Simulation summary

## rock-salt cadmium sulphide in No. 225
MS2 results
energy relative to the wurtzite structure: 81.30 meV/atom